formula  space group  functional  remark  formation energy with respect to competing phases [meV atom⁻¹]
DySb3Se6  #11  r2SCAN+rVV10  -  20
KHg2NbMo2Te3Se3  #157  r2SCAN+rVV10  with spin-orbit coupling  63
TlCuSe4  #33  r2SCAN+rVV10  with spin-orbit coupling  42
arsenic sesquisulfide  #227  r2SCAN+rVV10  -  102